Calculated properties

[vdW-DF2] NH4Cl phase III: aggregate shear modulus = 12.9 GPa, Young's modulus (isotropic average) = 32.9 GPa, aggregate Poisson's ratio = 0.276, elastic tensor component C11 = 45.0 GPa, elastic tensor component C12 = 14.2 GPa, elastic tensor component C13 = 14.2 GPa